Simulation summary

| crystal | symmetry | system | method | remark | result |
|---|---|---|---|---|---|
| Sn$_4$CuNi$_2$ | R$\bar{3}$m, no. 166 | ε$_{biax}$ = +2% in the (0001) plane | PET-OMAD-S (machine-learned potential) | - | volume 19 Å³ per atom |
| Al$_2$AgSe$_4$ | P$\bar{4}$2m, no. 111 | - | r2SCAN | - | enthalpy of formation -0.7 eV/atom |
| GaCd$_2$AgTe$_4$ | Pm, no. 6 | - | PET-MAD-S 1.6 (machine-learned potential) | - | volume 33 Å³ per atom |
| Si$_4$SO$_7$ | R3, no. 146 | - | BEEF-vdW | - | calculated minimum vertical band gap 2.982 eV |
| In2AlGaSe6 | R3m | +1.5% uniaxial strain along [11-20], other dimensions held | PET-MAD-S 1.6+D3(BJ) (machine-learned potential) | - | strain energy per atom 1.625 meV/atom; tension-positive uniaxial stress 1.359 GPa |
| Sn$_4$CuPd | P4/mmm, no. 123 | uniaxially strained by +0.75% along [001] | r2SCAN | - | length of lattice vector a 4.564 Å; lattice parameter c 6.461 Å; ρ$_{calc}$ 7.955 g/cc; nearest-neighbor distance averaged over all atoms 2.789 Å; shortest center-to-vertex distance in the Pd coordination polyhedron 2.806 Å; maximum first-shell Pd–neighbour separation r$_{max}$ 2.806 Å |
| Mo3Co4Sn2 | P-3m1 | - | PBEsol | - | volume 14 Å³ per atom |
| CaLaCuSSe2 | Cmcm | - | HSE06 | - | calculated minimum vertical band gap 2.194 eV |
| AmOI | - | 2D sheet | rev-vdW-DF2+U+SOC | - | net spin moment 1.9 μ_B/atom |
| X2 phase yttrium orthosilicate | - | ε$_{biax}$ = +2% in the (001) plane | PBEsol | - | strain energy per atom 6.694 meV/atom; direction-averaged in-plane stress σ$_{ip}$ (positive for tension) 4.255 GPa |
| PbZrMg$_2$O$_6$ | R3, no. 146 | same cell size and shape as Mg$_2$ZrSnO$_6$ | TPSS | - | calculated minimum vertical band gap 2.424 eV |
| Cu9NTe3 | Pm-3m | - | PET-MAD-S 1.6 (machine-learned potential) | - | longitudinal sound velocity v$_l$ (polycrystalline) 3.664 km s⁻¹; transverse sound velocity v$_t$ of the polycrystalline aggregate 1.238 km s⁻¹; θ$_D$ from the mean sound velocity 167.2 K |
| C8H12S4 | P-1 | at 4.5 GPa | rVV10 | doubtful: the cell isn't fully relaxed | volume 9 Å³ per atom |
| ordered Sc$_{0.75}$In$_{0.25}$N | Pm$\bar{3}$m, no. 221 | +2% (001) biaxial strain, out-of-plane dimension fixed | PBEsol | - | nearest-neighbor distance averaged over all atoms 2.262 Å; shortest center-to-vertex distance in the N coordination polyhedron 2.262 Å; maximum first-shell N–neighbour separation r$_{max}$ 2.307 Å |
| RhCo3Ni2 | Amm2 | - | PBEsol | - | frequency of the lowest Γ-point optical mode (negative values denote imaginary frequencies) 120.0 cm-1 |
| Sn$_2$ZnSe$_3$ | I4/mmm, no. 139 | - | HSE06 | - | calculated bandgap energy 0.0 eV |